{"formula": "non-crystalline InGaZnO4", "case": "O atom (bonded to 3 Ga; 2.78 Å from the defect) at interstitial H (charge -1; as a hydroxyl; nearest metals Ga at 2.4 Å, Ga at 2.4 Å, Zn at 2.6 Å, Zn at 3.1 Å and Zn at 3.1 Å)", "xc": "LAK on r2SCAN geometries", "remark": "such values missed their lab check; a learned potential made the glass; metals trap two of the electrons, and in HSE06 such forms are almost never as stable as charge +1; includes a lasting rearrangement of the glass", "NQCC C_Q for ¹⁷O [MHz]": 5.92}